Computed values

transition-state theory on optB88-vdW//r²SCAN+rVV10 gives methoxo(methyl)bis(methylcyclopentadienyl)hafnium adsorbed on a full inhibitor layer of ethanol (bound by EtOH → C2H5O* + ½ H2; 5.7 per nm²), less one molecule per cell, on bare Ru(0001) (1.57 nm² cell) (remark: not checked against measurements; with estimated vibrations) a log10 of the rate constant of molecular desorption in s⁻¹ (150 °C) of 10.0, a log10 of the rate constant of molecular desorption in s⁻¹ (250 °C) of 11.7 and a log10 of the rate constant of molecular desorption in s⁻¹ (350 °C) of 12.8.
r²SCAN gives an O atom (bonded to 1 In and 2 Ga at 1.83 to 2.11 Å) in a-In–Ga–Zn–O with cation ratio In:Ga:Zn = 4:1:1 (defect-free quenched configuration #2) (remark: such values missed their lab check; a learned potential made the glass) a quadrupole coupling C_Q of ¹⁷O of 4.29 MHz and a field-gradient asymmetry η of 0.80.
HSE06 on r²SCAN geometries predicts that a Ga atom (bonded to 4 O at 1.83 to 1.88 Å) (the lower in coupling of 2 such) in a-In–Ga–Zn–O with cation ratio In:Ga:Zn = 1:3:2 (defect-free quenched configuration #1) (remark: such values missed their lab check; a learned potential made the glass) has a quadrupole coupling C_Q of ⁷¹Ga of -16.7 MHz.
r²SCAN+rVV10 predicts that single Sn atom on unsupported 1H-phase WSe2 monolayer with one W atom removed (adsorption from the upper side, relaxed) has a Bader charge of Sn of 0.87 e, a Hirshfeld moment of Sn of 0.00 μB, a net spin moment of 0 μB and a shortest Sn-Se distance of 2.61 Å.